DFT results

vdW-DF2 run on clean NiSi(010) with adsorbed TiF4, face indexed in Pnma with b the shortest axis, molecular adsorption, coverage 0.89 nm⁻² (remark: partly dissociated, with a bond stretched by over 18%; the thin slab distorts; the surface is metastable, as it has a lower form) finished: shortest bond from adsorbate Ti to surface Si = 2.56 Å